Computed values

With LDA, we obtain for PbZnTe2 in No. 156 a density of states within about 0.4 eV of the Fermi level of 0.183 states/eV per atom.

With LDA, we obtain for CoNi3Si8 in No. 123 a density of states within about 0.4 eV of the Fermi level of 0.186 states/eV per atom.

Calculations on VTaNbC3 in No. 164 (P-3m1 configuration, 33% heteroatomic pairs) with r2SCAN yield a density of states within about 0.4 eV of the Fermi level of 0.395 states/eV per atom and an energy relative to the P3m1 order of -0.656 meV/atom.

With GFN1-xTB (tight binding), we obtain for Nb2WMoS8 in No. 187 (+1% strain applied along the [11-20] axis) (remark: doubtful: it relaxed to a cell whose proportions differ from the given one's by over 8%) a density of states within about 0.4 eV of the Fermi level of 0.485 states/eV per atom, an energy relative to the unstrained cell of 0.726 meV/atom and a uniaxial stress, positive in tension of 1.242 GPa.

With rev-vdW-DF2, we obtain for Cd3Sn5O8 in Fmm2 a density of states within about 0.4 eV of the Fermi level of 0.153 states/eV per atom.

Calculations on ScBAs2 in No. 38 with TPSS yield a density of states within about 0.4 eV of the Fermi level of 0.242 states/eV per atom.

Calculations on Fe in I4/mmm (+2.4% biaxial strain in the (001) plane) with LDA yield a density of states within about 0.4 eV of the Fermi level of 1.587 states/eV per atom and a largest spin moment on one atom of 1.210 μB. Experimentally, unstrained Fe (γ (fcc), Fm-3m) has an ordered moment of 0.7 μB (for Fe, approximate, metastable γ-Fe at low temperature).

With PBE, we obtain for rutile VO2 in No. 136 a density of states within about 0.4 eV of the Fermi level of 0.544 states/eV per atom, a spin polarisation near the Fermi level of 85.35 %, a largest spin moment on one atom of 1.051 μB and an energy relative to the I4/m structure of -35.24 meV/atom.

Calculations on La4Pb3 in No. 220 with PBEsol yield a density of states within about 0.4 eV of the Fermi level of 0.686 states/eV per atom.

With PBE, we obtain for HfNb3Si4 in No. 59 a density of states within about 0.4 eV of the Fermi level of 0.485 states/eV per atom.

With optB88-vdW, we obtain for PtSeTe in P3m1 (P3m1 order with 100% unlike pairs) a density of states within about 0.4 eV of the Fermi level of 0.321 states/eV per atom.

With PBE, we obtain for Si6Ge3CSn2 in No. 8 a density of states within about 0.4 eV of the Fermi level of 0.132 states/eV per atom.

With r2SCAN, we obtain for Ir4Ni4Ge3Si5 in No. 6 ([100]–[001] shear strain: +1.8%) a density of states within about 0.4 eV of the Fermi level of 0.307 states/eV per atom.

Calculations on Mo4S2Se3Te3 in No. 6 (+1.5% strain along the [100] axis, no transverse cell relaxation) with LDA yield a density of states within about 0.4 eV of the Fermi level of 0.391 states/eV per atom.

With PBE, we obtain for Ta4InTe4Se4 in No. 216 (remark: doubtful) a density of states within about 0.4 eV of the Fermi level of 0.427 states/eV per atom.

With r2SCAN, we obtain for Au2In6Sn in No. 164 (+2.4% (0001) biaxial strain, out-of-plane dimension fixed) (remark: doubtful) a density of states within about 0.4 eV of the Fermi level of 0.327 states/eV per atom and an energy relative to the unstrained cell of 11.13 meV/atom.

With LDA, we obtain for Zr2CN in Pmmn a density of states within about 0.4 eV of the Fermi level of 0.380 states/eV per atom.

Calculations on Mn3PdN in P-4m2 (on the lattice of Mn3AgN) with r2SCAN yield a density of states within about 0.4 eV of the Fermi level of 0.409 states/eV per atom and a largest spin moment on one atom of 3.739 μB.

Calculations on Sn2Si6C7Ge in No. 156 ((0001) in-plane biaxial strain of -1%) with PBEsol yield a density of states within about 0.4 eV of the Fermi level of 0.202 states/eV per atom, an energy relative to the unstrained cell of 10.33 meV/atom and a mean in-plane stress, positive in tension of 0.868 GPa.

With LDA, we obtain for Re2S3Te in No. 44 a density of states within about 0.4 eV of the Fermi level of 0.451 states/eV per atom.

Calculations on Hf5NbCN5 in P3m1 with r2SCAN yield a density of states within about 0.4 eV of the Fermi level of 0.291 states/eV per atom.

Calculations on NbTiO4 in No. 31 with r2SCAN (remark: doubtful) yield a density of states within about 0.4 eV of the Fermi level of 0.387 states/eV per atom.

Calculations on NiCu7In4 in No. 164 (under 12 GPa pressure) with PBEsol yield a density of states within about 0.4 eV of the Fermi level of 0.246 states/eV per atom.

Calculations on ReW2O9 in P-3m1 with SCAN yield a density of states within about 0.4 eV of the Fermi level of 0.141 states/eV per atom.